Computed values

Calculations on a tetragonal RuPdGa2(110) slab (P4/mmm, tetragonal) (film 8.6 angstroms in thickness) with r2SCAN+SOC yield a density of states within about 0.2 eV of the Fermi energy of 0.417 states/eV per atom. With r2SCAN+SOC, we obtain for a rhombohedral LaPd2Ga(11-20) slab (R-3m, rhombohedral) (film 13.1 angstroms in thickness) a density of states within about 0.2 eV of the Fermi energy of 0.572 states/eV per atom. Calculations on a hexagonal Sr2Ag3In6(10-10) slab (P-62m, hexagonal) (film 14.6 angstroms in thickness) with PBEsol (remark: doubtful) yield a density of states within about 0.2 eV of the Fermi energy of 0.367 states/eV per atom. Calculations on a tetragonal Co5Si(110) slab (P4/mmm, tetragonal) (film 5.4 angstroms in thickness) with HSE06 (remark: doubtful: the cells may be in different spin or electronic states, so their differences needn't come from the stated change) yield a density of states within about 0.2 eV of the Fermi energy of 0.220 states/eV per atom, a spin polarisation near the Fermi level of 20.38 % and a maximum site-projected spin moment of 2.229 Bohr magnetons. With r2SCAN, we obtain for a tetragonal V3W2Al(110) slab (P4/mmm, tetragonal) (film 8.8 angstroms in thickness) a density of states within about 0.2 eV of the Fermi energy of 0.884 states/eV per atom. Calculations on the (100) surface of SrAg2Bi2 (P4/nmm) (9.5 Å film) with HSE06 yield a density of states within about 0.2 eV of the Fermi energy of 0.339 states/eV per atom. Calculations on an orthorhombic Zr2AlSi2(100) slab (Immm, orthorhombic) (film 7.7 angstroms in thickness) with HSE06 yield a density of states within about 0.2 eV of the Fermi energy of 0.395 states/eV per atom. With HSE06, we obtain for the (010) surface of Cu5Sb (C2/m) (5.6 Å film) a density of states within about 0.2 eV of the Fermi energy of 0.240 states/eV per atom. With HSE06, we obtain for a (001) surface slab of RuGaO4 (film thickness ca. 8 Å, Miller indices {101} in the underlying tetragonal lattice, S substitution at the outermost O positions) a density of states within about 0.2 eV of the Fermi energy of 0.258 states/eV per atom. With r2SCAN, we obtain for a tetragonal Mg2Sc2Ir4B(101) slab (I4/mmm, tetragonal) (film 4.7 angstroms in thickness) a density of states within about 0.2 eV of the Fermi energy of 0.514 states/eV per atom. With SOGGA, we obtain for a tetragonal CaCu4Zn2(101) slab (I4/mmm, tetragonal) (film 7.8 angstroms in thickness) a density of states within about 0.2 eV of the Fermi energy of 0.435 states/eV per atom. With rVV10, we obtain for tetragonal OsO2Cl2 (I4/mmm, tetragonal) a density of states within about 0.2 eV of the Fermi energy of 0.798 states/eV per atom, a spin polarisation near the Fermi level of -8.02 % and a maximum site-projected spin moment of 0.099 Bohr magnetons. With r2SCAN, we obtain for the (100) surface of LaRhNiSnAs (P4/nmm) (4.3 Å film) a density of states within about 0.2 eV of the Fermi energy of 0.659 states/eV per atom. With PBEsol, we obtain for a tetragonal UBiTe(100) slab (P4/nmm, tetragonal) (film 10.9 angstroms in thickness) a density of states within about 0.2 eV of the Fermi energy of 2.442 states/eV per atom, a spin polarisation near the Fermi level of 96.24 % and a maximum site-projected spin moment of 2.415 Bohr magnetons. With PBEsol, we obtain for a cubic Pt3O4(111) slab (Pm-3n, cubic) (film 6.4 angstroms in thickness) a density of states within about 0.2 eV of the Fermi energy of 0.828 states/eV per atom. Calculations on a (100) surface slab of SrPd2Si2 (thickness ≈ 8 Å, Pt substituted for the outermost Pd) with LDA yield a density of states within about 0.2 eV of the Fermi energy of 0.437 states/eV per atom. With rev-vdW-DF2, we obtain for a trigonal Mg2Ir3Sb(10-10) slab (P-3m1, trigonal) (film 7.7 angstroms in thickness) a density of states within about 0.2 eV of the Fermi energy of 0.643 states/eV per atom. Calculations on the (110) surface of CaYAuSn (F-43m) (7.8 Å film) with r2SCAN (remark: doubtful) yield a density of states within about 0.2 eV of the Fermi energy of 0.329 states/eV per atom. Calculations on MgRuGa (Amm2) with r2SCAN+SOC yield a density of states within about 0.2 eV of the Fermi energy of 0.347 states/eV per atom. Calculations on a (0001) film of MgAg3Zn3 (about 9 Å thick (on the ordered crystal's own axes), with Cu for the outermost Ag) with r2SCAN (remark: doubtful) yield a density of states within about 0.2 eV of the Fermi energy of 0.467 states/eV per atom. Calculations on a tetragonal TaCoAl2(110) slab (P4/mmm, tetragonal) (film 12.0 angstroms in thickness) with v2-sregTM yield a density of states within about 0.2 eV of the Fermi energy of 0.387 states/eV per atom, a spin polarisation near the Fermi level of 13.89 % and a maximum site-projected spin moment of 1.069 Bohr magnetons. Calculations on the (110) surface of Ag3Cu7 (Pmmm) (6.1 Å film) with r2SCAN (remark: doubtful) yield a density of states within about 0.2 eV of the Fermi energy of 0.424 states/eV per atom. With rev-vdW-DF2, we obtain for rhombohedral La4AsTe3 (R-3m, rhombohedral) a density of states within about 0.2 eV of the Fermi energy of 0.468 states/eV per atom. Calculations on a hexagonal YbCdSn(10-10) slab (P-62m, hexagonal) (film 12.9 angstroms in thickness) with PBEsol (remark: doubtful) yield a density of states within about 0.2 eV of the Fermi energy of 2.752 states/eV per atom. With PBEsol, we obtain for the (110) surface of CaSc4Pd5 (P4/mmm) (7.0 Å film) a density of states within about 0.2 eV of the Fermi energy of 0.626 states/eV per atom. With HSE06, we obtain for the (110) surface of MnRu2Sn (Fm-3m) (6.5 Å film) (remark: not the ground state) a density of states within about 0.2 eV of the Fermi energy of 0.436 states/eV per atom and a maximum site-projected spin moment of 4.386 Bohr magnetons. Calculations on a tetragonal LaRhAsF(101) slab (P4/nmm, tetragonal) (film 10.9 angstroms in thickness) with PBEsol yield a density of states within about 0.2 eV of the Fermi energy of 0.357 states/eV per atom. With PBEsol, we obtain for orthorhombic FrGaP (Immm, orthorhombic) a density of states within about 0.2 eV of the Fermi energy of 0.269 states/eV per atom, a VRH shear modulus G of 13.05 GPa, an aggregate Young's modulus Y (VRH) of 32.92 GPa, a ν_H of 0.261, a longitudinal sound speed in the polycrystalline material of 2.716 km s⁻¹ and a transverse elastic wave velocity in the polycrystal of 1.544 km s⁻¹. Calculations on a tetragonal Pd2AgGa(110) slab (P4/mmm, tetragonal) (film 8.2 angstroms in thickness) with HSE12s (remark: doubtful) yield a density of states within about 0.2 eV of the Fermi energy of 0.215 states/eV per atom. Calculations on tetragonal Zr4Ru (I4/m, tetragonal) with r2SCAN+SOC yield a density of states within about 0.2 eV of the Fermi energy of 1.055 states/eV per atom. With r2SCAN, we obtain for rhombohedral Ni2CuAl4 (R-3m, rhombohedral) a density of states within about 0.2 eV of the Fermi energy of 0.336 states/eV per atom. With HSE06, we obtain for a monoclinic PtAg3(010) slab (C2/m, monoclinic) (film 8.5 angstroms in thickness) (remark: doubtful) a density of states within about 0.2 eV of the Fermi energy of 0.178 states/eV per atom.